Calculated properties

Hf3Si2 [#127], -3% (110) biaxial strain; DFT (r2SCAN); perpendicular strain ε_⊥ along the (110) normal: 2.153 %
ordered AlP0.5As0.5 [#115], -3% (110) biaxial strain; DFT (r2SCAN); perpendicular strain ε_⊥ along the (110) normal: 2.800 %